1. LaPbSOCl in Pm: DFT (LDA) (remark: doubtful: it includes the strain energy of another functional's geometry) excess enthalpy over a mechanical mixture of P21/m LaPbO₂Cl and P21/m LaPbS₂Cl 40.19 meV atom⁻¹